r2SCAN meta-GGA predicts that KPtO6I [P312] (+0.75% biaxial strain in the (11-20) plane) has an atomic volume of 16 Å³ per atom. HSE06 hybrid DFT gives Na2CsNbO4 [I-42m] (-3% isotropic strain within the (001) plane) (remark: without LO-TO splitting) a highest optical phonon frequency at Γ of 840 cm^-1. HSE06 hybrid DFT predicts that chalcopyrite cadmium germanium diphosphide [I-42d] (-2% isotropic strain within the (110) plane) has an out-of-plane strain ε⊥ for the (110) orientation of 1.462 %. MVS predicts that MgInAlSe4 [I-4] (remark: doubtful) has a reciprocal of the direction-averaged inverse hole effective mass of 1.542 mₑ.